Calculated properties

| formula | symmetry | functional | bulk modulus [GPa] |
|---|---|---|---|
| Sn2Se | P63/mmc | PET-MAD-S 1.6 (machine-learned potential) | 46 |